{"compound": "Ta at the Ir(111)/α-quartz SiO2(0001) coincidence interface with O-terminated SiO2", "system": "energetically preferred site, 0.83 nm² of interface per solute atom, 13:4 surface cells matched at 13.9°, mismatch strain of -0.4% and -0.4% taken up by SiO2", "method": "r²SCAN", "remark": "an idealized interface, with no sites tried inside the SiO2; the partner has distorted", "nearest O neighbour distance from the Ta solute [angstrom]": 1.91, "nearest Ir neighbour distance from the Ta solute [angstrom]": 2.42, "Bader charge of the Ta solute [e]": 2.46, "volume of the Voronoi polyhedron around the Ta solute [Å^3]": 11.6}